DFT-r2SCAN predicts that IrPt₃Si₂(102) [Pmmm, #47] has a surface energy γ of 1.87 J/m2.
DFT-r2SCAN gives Li₅MgNbN₄ [Pmmn, #59] an E_f of -0.96 eV/atom.
DFT-r2SCAN gives Sr₈Al₁₂SnO₂₄ [Pm3̄m, #221] a shear modulus G of 44 GPa and an elastic modulus of 113 GPa.
DFT-r2SCAN predicts that Ni₄TiGeRe₄Te₂O₂₈ [P312, #149] has a cell volume per atom of 13.0 A^3/atom.
DFT-PBEsol predicts that Ti₂GaAl₄Si [Cmmm, #65] has an E_f of -0.45 eV/atom.
r2SCAN+rVV10 gives TaMoSe [P4/nmm, #129] a density of 10.74 g/cc, an E_hull (compound itself excluded from the hull) of 159 meV atom⁻¹, a cohesive energy Ec of 6.08 eV/atom and a density of states at the Fermi level of 0.57 per eV per atom.
DFT-r2SCAN gives Pd₄GeP [Pnma, #62] a cell volume per atom of 14.7 A^3/atom.
DFT-r2SCAN predicts that Gd₅Lu₃O₁₂ [R3̄, #148] (remark: the magnetic order is undecided) has a largest atomic magnetic moment of 6.85 μ_B, a Js of 0.27 T and an energy advantage of parallel spin alignment over the best alternative arrangement of -3 meV per magnetic atom.
TASK predicts that AgTaO3 [R-3c] has a computed energy difference ΔEg between the smallest direct and fundamental band gaps in TASK of 0.08 eV.
DFT-r2SCAN gives the (-121) surface of La5Sc3O12 [P-1] a surface energy γ of 0.93 J/m2.
r2SCAN+rVV10 gives TlSbO₃(311) [Fd3̄m, #227] a surface energy γ of 1.10 J/m2.
r2SCAN+U predicts that W9PoO30 [P1] has a shear modulus G of 57 GPa and an elastic modulus of 125 GPa.
DFT-r2SCAN gives HgZn₃Te₄ [I4̄2m, #121] a r2SCAN high-frequency relative permittivity of 8.94.
HSEsol predicts that Cs₂₀BiAs₃S₁₆F₈ [Cm, #8] has a magnetic moment per atom of 0.00 μB/atom.
the study of doping limits (r2SCAN, against HSE06's band edges) gives AcRhO₃ [Pnma, #62] a lowest Fermi level attainable by p-type doping, referenced to the VBM of -2.09 eV and an n-type Fermi-level limit below EC of 0.37 eV.
DFT-r2SCAN gives Sn2NbVB4O6N4 [P312] a cell volume per atom of 15.2 A^3/atom.
r2SCAN+rVV10 gives Y₃SiTe₂ [C2/m, #12] a B0 of 67 GPa.
DFT-r2SCAN gives La₁₂RuIr₆ [R3̄, #148] a shear modulus G of 18 GPa and an elastic modulus of 50 GPa.
r2SCAN+D4 predicts that Sb₉Te [R3̄m, #166] has an E_f of 0.03 eV/atom.
DFT-r2SCAN gives PrPdGa₂ [Cmcm, #63] a shear modulus G of 41 GPa and an elastic modulus of 107 GPa.
DFT-r2SCAN predicts that Fe₂TcTl [Cmcm, #63] has an E_f of 0.12 eV/atom.
r2SCAN+rVV10 gives a neutral Mg monovacancy (V_Mg) in Mg₃Se₂S [C2, #5] (Mg-rich) an E_f of 5.81 eV.
DFT-r2SCAN predicts that RuPt₈ [I4/mmm, #139] has a largest atomic magnetic moment of 2.15 μ_B, a Js of 0.47 T, an abs((N_↑ − N_↓)/(N_↑ + N_↓)) at EF of 1 % and an energy advantage of parallel spin alignment over the best alternative arrangement of 70 meV per magnetic atom.
DFT-r2SCAN predicts that KSr₅Mn₆O₁₈ [P6₃/mcm, #193] has a density of 5.21 g/cc, an E_hull (compound itself excluded from the hull) of 31 meV atom⁻¹, a cohesive energy Ec of 5.15 eV/atom and a density of states at the Fermi level of 0.44 per eV per atom.